{"formula": "gallium nitride", "case": "cadmium–phosphorus defect pair (Cd_Ga–P_N), q = 0, S = 1/2, approximate Cs symmetry", "xc": "HSE06 hybrid DFT", "spin population summed over all Cd atoms [electrons]": 0.09, "spin population summed over all Ga atoms [electrons]": 0.02, "spin population summed over all N atoms [electrons]": 0.39, "spin population summed over all P atoms [electrons]": 0.50}